Simulation summary

Within r2SCAN ΔSCF on r2SCAN+rVV10 geometries, a C atom (in C6H17N2OZr; bonded to 2 H, N and C; one of 2 alike) of the adsorbed product of the step O-Zr(NEtMe)3* + H2O → O-Zr(NEtMe)2(OH)* + HNEtMe (earlier: Zr(NEtMe)4 binds at O-H and loses NEtMe as HNEtMe) on α-cristobalite SiO2(101) with 4.9 single silanols per nm² (coverage 0.61 per nm²) (remark: not checked against measurements; the product may have lower forms) is found to have a core-level C 1s binding-energy shift (relative to C bonded to 2 H, N and C in gaseous Zr(NEtMe)4) of -0.15 eV, an initial-state part of the C 1s shift (relative to C bonded to 2 H, N and C in gaseous Zr(NEtMe)4) of 0.42 eV and a final-state (screening) part of the C 1s shift (relative to C bonded to 2 H, N and C in gaseous Zr(NEtMe)4) of -0.57 eV.